First-principles data

Within r²SCAN, Ir2PdSn3Y3 [P-62m] is found to have a density of electronic states at εF of 0.38 per eV per atom.